Computed values

W-Co compound W5Co (space group Cmmm, #65), at 5 GPa | r2SCAN+rVV10 | magnetic moment per atom: 0.38 μB/atom
FeCo2Sn3 (space group Cmmm), +1% uniaxial strain along [100], other dimensions held | DFT (PBE) | magnetic moment per atom: 0.27 μB/atom